First-principles data

When Sn₂S₃Se (space group Pmn2₁, no. 31) is calculated with SCAN+rVV10, the ΔHf is -0.5 eV atom⁻¹.
When BaAg₂GaGe (barium silver gallium germanide) (space group I4mm, no. 107) is calculated with r2SCAN, the volume is 23 Å³/atom.